Computed values

[revPBE] tetragonal PdAu(100) surface in P4/nmm, 7.2 Å film: electronic density of states near the Fermi level (within about 0.2 eV) = 0.960 states/eV per atom
[PBEsol] Pt2Si in I4/mmm, (100) surface, 5.9 Å film: average nearest-neighbor distance ⟨d_NN⟩ = 2.417 Å, slab thickness d between the centres of the outermost atoms = 3.927 Å, shortest interatomic distance d_min = 2.406 Å